Computed values

Crystal, Space group, System, Functional, Result
titanium vanadium oxide (TiV2O7), "Pa-3, No. 205", (100) facet, r2SCAN, surface energy γ 0.39 J/m²
Sc2GeS, "R-3m, No. 166", -, HSE06, E_f -1.46 eV per atom
HoNi2B2, C2/c, no spin, r2SCAN, density 8.52 g/cm^3; electronic density of states at the Fermi level N(EF) 0.444 per eV per atom
strontium copper fluoride (SrCuF4), "I4/mcm, No. 140", temperature: 300, "Boltzmann equation in PET-OMat, on a structure that the potential relaxed and DFT didn't", "average phonon linewidth-to-frequency ratio at 300 K from the Boltzmann transport equation with a machine-learned interatomic potential 3.80 %; fractional contribution of the wave-like channel to κph at T = 300 K from the BTE using a machine-learning potential (MLP) 8.00 %; fraction of the scattering of heat-carrying phonons arising from four-phonon (4ph) processes at 300 K in a Boltzmann transport calculation with a machine learning interatomic potential (MLIP) 13.0 %; phonon mean free path at 50% cumulative lattice thermal conductivity at 300 K (BTE, machine-learning potential) 24.2 nm"